Calculated properties

* SrLaAuO3 (Cmcm): r²SCAN with spin–orbit coupling valence-band spin-splitting energy 0.00 meV, valence-band spin-splitting strength αv 0.00 eV Å, magnitude of the conduction-band spin splitting 0.00 meV, SOC-induced spin-splitting parameter α (conduction band) 0.00 eV Å
* hexagonal RbZn4SbO7 (P63mc): r²SCAN with spin–orbit coupling valence-band spin-splitting energy 5 meV, magnitude of the conduction-band spin splitting 0.00 meV
* orthorhombic NH4HF2 (Pmna): r²SCAN with spin–orbit coupling valence-band spin-splitting energy 0.00 meV, valence-band spin-splitting strength αv 0.00 eV Å, magnitude of the conduction-band spin splitting 0.00 meV, SOC-induced spin-splitting parameter α (conduction band) 0.00 eV Å
* orthorhombic Li2S2O6·2H2O (Pnma): r²SCAN with spin–orbit coupling valence-band spin-splitting energy 0.00 meV, valence-band spin-splitting strength αv 0.00 eV Å, magnitude of the conduction-band spin splitting 0.00 meV, SOC-induced spin-splitting parameter α (conduction band) 0.00 eV Å
* monoclinic C5H5N3O (P21/c): r²SCAN with spin–orbit coupling valence-band spin-splitting energy 0.00 meV, valence-band spin-splitting strength αv 0.00 eV Å, magnitude of the conduction-band spin splitting 0.00 meV, SOC-induced spin-splitting parameter α (conduction band) 0.00 eV Å
* monoclinic Ba3Si4P6 (P21/m): r²SCAN with spin–orbit coupling valence-band spin-splitting energy 0.00 meV, valence-band spin-splitting strength αv 0.00 eV Å, magnitude of the conduction-band spin splitting 0.00 meV, SOC-induced spin-splitting parameter α (conduction band) 0.00 eV Å
* rhombohedral Na2SrGeS4 (R3c): r²SCAN with spin–orbit coupling valence-band spin-splitting energy 0.00 meV, magnitude of the conduction-band spin splitting 0.00 meV
* monoclinic Ag6Si2O7 (P21): r²SCAN with spin–orbit coupling valence-band spin-splitting energy 0.00 meV, magnitude of the conduction-band spin splitting 0.00 meV
* monoclinic Rb3GaO3 (C2/m): r²SCAN with spin–orbit coupling valence-band spin-splitting energy 0.00 meV, valence-band spin-splitting strength αv 0.00 eV Å, magnitude of the conduction-band spin splitting 0.00 meV, SOC-induced spin-splitting parameter α (conduction band) 0.00 eV Å
* trigonal RbCdInBr6 (P312): r²SCAN with spin–orbit coupling valence-band spin-splitting energy 0.00 meV, magnitude of the conduction-band spin splitting 0.00 meV
* monoclinic Cs6AuH3F2 (C2/m): r²SCAN with spin–orbit coupling valence-band spin-splitting energy 0.00 meV, valence-band spin-splitting strength αv 0.00 eV Å, magnitude of the conduction-band spin splitting 0.00 meV, SOC-induced spin-splitting parameter α (conduction band) 0.00 eV Å